Calculated properties

compound	symmetry	functional	result
SnBa₃P₃	P2₁/c, no. 14	r2SCAN and r2SCAN+rVV10	high-frequency dielectric constant 9.24; ionic permittivity 16.1; index of refraction 3.04; linear birefringence 0.073; sub-bandgap reflectance 0.255; electronic polarizability 38.5 Å³ per formula unit
ZnBa₂As₂	Ibam, no. 72	r2SCAN and r2SCAN+rVV10	frequency of the highest polar LO mode 200 1/cm